DFT results

formula  space group  functional  ΔE<sub>f</sub> [eV atom⁻¹]
tetragonal Hf<sub>2</sub>ZrSiO<sub>8</sub>  #111  PBEsol  -3.34